Task: estimate the DFT (PBEsol) result for the (110) surface of Pd₈Te (No. 139) (11.7 Å film).
Answer: surface energy 1.88 J/m²

Q: What does HSEsol give for PtSnTe (No. 29)?
A: The calculated band gap is 0.16 eV.

Q: What does r2SCAN+D3(BJ) give for a neutral selenium monovacancy (site 1 of 3) in HfTaSe₃Te (No. 156) (24-atom cell)?
A: The mean outward shift of the defect site's first shell of neighbours is -0.021 Å and the largest shift of a host atom is 0.040 Å.

Task: estimate the HISS+SOC result for the (100) surface of BaRhPtIn2 (P4/nmm) (4.6 Å film).
Answer: work function 3.26 eV

Task: estimate the DFT (PBEsol) result for CuRe₂Co₃Si₃ (No. 38).
Answer: calculated band gap 0.00 eV

Task: estimate the hybrid DFT (HSE06) result for AgSbS2 (P2/c).
Answer: calculated band gap 1.32 eV
In the lab, AgSbS2 (phase not stated) shows a band gap of 1.73 eV.

Task: estimate the DFT (PBEsol) result for Hf₂TaGe₆ (No. 21).
Answer: density of states within about 0.2 eV of the Fermi level 0.278 states/eV per atom, shear modulus (Hill average) 102.1 GPa, Young's modulus (Hill average) 246.6 GPa, Poisson's ratio (Hill average) 0.208, longitudinal speed of sound in a polycrystal 5.071 km/s and transverse speed of sound in a polycrystal 3.080 km/s

Task: estimate the hybrid DFT (HSE06) result for the (010) surface of La₈AgCu₂ (No. 12) (7.7 Å film).
Answer: work function 2.92 eV

Q: What does DFT (PBEsol) give for the (100) surface of titanium orthosilicate (No. 113) (4.4 Å film)?
A: The ionization energy is 8.03 eV.

Task: estimate the r2SCAN+rVV10 result for a neutral Sc-on-Pd antisite (site 3 of 5) in ScVPd14 (P4/mmm) (32-atom cell, from the pure elements) (remark: doubtful: it includes the strain energy of another functional's geometry).
Answer: formation energy -3.16 eV

Task: estimate the hybrid DFT (HSE06) result for the (112̄0) surface of Co₂PdNi (No. 187) (5.1 Å film).
Answer: density of states within about 0.2 eV of the Fermi level 0.217 states/eV per atom, spin polarisation near the Fermi level 9.64 % and largest spin moment on one atom 2.286 μB

Q: What does DFT (r2SCAN) give for the (100) surface of Zr₂Rh₂In (No. 127) (7.5 Å film)?
A: The work function is 3.58 eV.